Crystal & System & Functional & Mean N–La distance (defect N to 4 La neighbours) [angstrom] & Total spin magnetic moment [μB] \\
\hline
A-type lanthanum sesquioxide & N on the O site, charge -1, at a 4-fold site of O, C3v symmetry & r²SCAN & 2.343 & 0 \\